Calculated properties

Crystal & Symmetry & Case & Functional & Remark & Result \\
\hline
Mo (110)/ZrSiO$_{4}$ (100) interface & - & - & r²SCAN+rVV10 & - & equilibrium interface separation d$_{eq}$ 1.95 Å \\
Sc$_{2}$Te$_{3}$ (001) [Fddd] on GaAs (110) [F$\bar{4}$3m] & - & - & r²SCAN+rVV10 with HSE06 band edges & - & VBM of Sc$_{2}$Te$_{3}$ relative to GaAs 0.414 eV; CBM of Sc$_{2}$Te$_{3}$ relative to GaAs -0.564 eV \\
AlSb on amorphous ZrO2 & - & - & DFT-r2SCAN & a learned potential made the glass & Φ$_{m}$,vac (separated metal slab) 4.22 eV; unrelaxed interfacial separation energy per unit area 1.53 J/m^2 \\
Ti$_{6}$O (10$\bar{1}$0) [P$\bar{3}$1c] on a TiSi$_{2}$ (111) [Fddd] substrate & - & - & r²SCAN+rVV10 & - & ideal work of separation 4.12 J/m^2; minimum distance across the interface d$_{min}$ 2.45 Å; Φ(Ti$_{6}$O) − Φ(TiSi$_{2}$) -1.34 eV \\
1L-GaS/HfTe$_{2}$ interface & - & - & r²SCAN+rVV10 with HSE06 band edges & this method failed a lab check: a barrier's change between two contacts, against spectra & electron barrier height 1.27 eV; hole barrier height 2.01 eV \\
Mg (0001) [P6$_{3}$/mmc] on a SrZn$_{2}$P$_{2}$ (0001) [P$\bar{3}$m1] substrate & - & - & r²SCAN+rVV10 & this method failed a lab check: work of separation & ideal work of separation 0.924 J/m^2 \\
vertical PtSeTe/WSi$_{2}$N$_{4}$ heterostructure of monolayers & - & - & HSE06 with r²SCAN's spin-orbit shift & - & calculated energy gap of WSi$_{2}$N$_{4}$ 2.73 eV; calculated energy gap of PtSeTe 1.13 eV \\
hexagonal CuNbTe$_{2}$ & P6$_{3}$mc & partner: Mg(0001), face: (0 0 1) & r²SCAN+rVV10 & - & W$_{ad}$ on Mg(0001) (r²SCAN+rVV10) 2.04 J/m^2 \\
a-Nb$_{0.8}$Sc$_{0.2}$O$_{2.3}$–GaN interface & - & - & r²SCAN with hybrid band edges & a learned potential made the glass & VBM of GaN relative to Nb$_{0.8}$Sc$_{0.2}$O$_{2.3}$ 1.24 eV \\
P-3m1 HfSe2(0001) on I-42d CuGaS2(101) & - & - & r²SCAN+rVV10 with HSE06 band edges & - & VBM of HfSe$_{2}$ relative to CuGaS$_{2}$ 0.0543 eV; CBM of HfSe$_{2}$ relative to CuGaS$_{2}$ -1.13 eV \\
Cu$_{2}$GeTe$_{3}$ (101) [Imm2] on a Cu$_{2}$MgSiSe$_{4}$ (110) [Pmn2$_{1}$] substrate & - & - & r²SCAN+rVV10 & this method failed a lab check: work of separation & ideal work of separation 0.412 J/m^2 \\
P63/mmc Nb2AlC(0001) on P-31m Ta2N(0001) & - & - & r²SCAN+rVV10 & - & ideal work of separation 5.98 J/m^2; minimum distance across the interface d$_{min}$ 2.20 Å; Φ(Nb$_{2}$AlC) − Φ(Ta$_{2}$N) 0.0379 eV \\